Crystal	Space group	Case	Theory	Average displacement of first-nearest-neighbor atoms away from the defect site [Å]	Largest atomic shift in the host crystal [Å]
WMoSTe3	P3m1, trigonal	neutral vacant S site (Va_S), supercell of 24 atoms	rev-vdW-DF2	-0.036	0.037
HfTaNbC3	Imm2, orthorhombic	neutral antisite Hf on the Ta sublattice (Hf_Ta), supercell of 30 atoms	r2SCAN	0.032	0.035
NiSi	Pmmn, orthorhombic	neutral vacant Si site (Va_Si), supercell of 32 atoms	PBEsol	0.047	0.131
B2NP	P3m1	neutral N-on-P antisite, 36-atom cell	PBEsol	-0.215	0.229
HgZn3S4	P-4m2, tetragonal	neutral vacant Hg site (Va_Hg), biaxial ε∥ = +1.2%, (001) plane in the ordered lattice's basis, cell size 32 atoms	PBEsol	-0.180	0.181
ZnTe	I-4m2	neutral Te vacancy, under -1.2% of biaxial strain in the (001) plane, 32-atom cell	PBE	-0.093	1.072
Sn4Se5S3	Cm, monoclinic	neutral antisite Se on the Sn sublattice (Se_Sn) (next to 3 S and 3 Se), supercell of 24 atoms	r2SCAN	-0.018	0.050
GeSi3C3Sn	P3m1, trigonal	neutral vacant C site (Va_C) (site 1 of 3), supercell of 32 atoms	LDA	-0.213	0.948
PbCdBr4	P2/m	neutral Cd vacancy, 24-atom cell	rev-vdW-DF2	0.144	0.200
In2GaAlO6	P-6m2	neutral O vacancy (next to 3 Ga), 30-atom cell	PBE	-0.097	0.099
ScAl2N3	Immm, orthorhombic	neutral vacant Al site (Va_Al), supercell of 30 atoms	r2SCAN	0.146	0.199
Sc2Ge2Te5	P-3m1, trigonal	neutral vacant Ge site (Va_Ge), supercell of 36 atoms	rev-vdW-DF2	-0.014	0.292